{"compound": "C interstitial near the nitrided SiO₂/4H-SiC interface on the polar faces", "system": "5.6 Å into the amorphous SiO2 from interface 1, the Si face, (0001), of 4H-SiC against nitrided SiO2, bonded to 1 O + 1 Si at charge +2, bonded to 1 O + 2 Si at charge -1", "method": "r²SCAN", "remark": "one site in one model; shallow levels aren't counted; includes a wider rearrangement of the stack", "stable charge across the gap of 4H-SiC [e]": 0.00}